DD-PBE0 on HSE06 geometries run on GaN, complex formed by Mn on the Ga site and a vacant Ga site, charge 0, spin 5/2, about Cs symmetry, nucleus: Mn with 4 N at 1.72 to 1.98 Å, part of the defect and with the most spin (remark: not checked against measurements; may be spin-contaminated) finished: CQ(⁵⁵Mn) = 71.2 MHz